{"compound": "Sc2VIr5B2", "space_group": "No. 127", "system": "double counting: fixed, kelvin: 600", "method": "PBEsol+DMFT at 600 K with a fixed double counting", "magnetic-ion contribution to the states at the poorer edge of the DMFT gap (0 if there is no gap or a wide band sets it) [%]": 0.0}